{"compound": "Au1 Br2 Cl3 Cs6", "space_group": "C2/m", "method": "HSE06", "calculated E_g^dir [eV]": 4.12, "calculated band gap with SOC [eV]": 3.97, "calculated lowest direct bandgap including spin-orbit interaction [eV]": 4.06}
{"compound": "Au1 Mg4 Pt2", "space_group": "R-3m", "method": "r2SCAN", "mean atoms-in-molecules (AIM) basin volume for Mg [Å³]": 6.1, "mean atoms-in-molecules (AIM) basin volume for Pt [Å³]": 37.5, "mean atoms-in-molecules (AIM) basin volume for Au [Å³]": 25.6}
{"compound": "Al2 C3 Zr5", "space_group": "R-3m", "method": "r2SCAN", "L*": 72, "CIELAB a*": 1, "b* coordinate in CIELAB colour space": -2, "C* (CIELAB color)": 3}
{"compound": "Al1 Ga1 O3", "space_group": "Pna21", "method": "r²SCAN + SOC", "spin-orbit-induced spin splitting in the valence band [meV]": 4, "magnitude of the conduction-band spin splitting [meV]": 0.00}